Formula & Symmetry & Case & Theory & Remark & Result \\
\hline
ordered In$_{0.5}$Al$_{0.25}$Ga$_{0.25}$As$_{0.75}$Sb$_{0.25}$ & Pm & neutral As$_{In}$ defect (next to 2 As and 2 Sb), relative to the pure elements, supercell of 32 atoms & LDA & - & defect formation energy 1.2 eV \\
(001)-oriented CdSbS$_2$Cl surface & Pnma & slab thickness = 6.4 Å & LDA & - & calculated E$_{gap}$ 1.0 eV \\
Ag (elemental silver) & - & - & rev-vdW-DF2 & doubtful & electronic density of states near the Fermi level (within about 0.2 eV) 0.262 states/eV per atom \\
NbWSe$_2$Te$_2$ & P-6m2 & - & rev-vdW-DF2 & doubtful & electronic density of states near the Fermi level (within about 0.4 eV) 0.500 states/eV per atom \\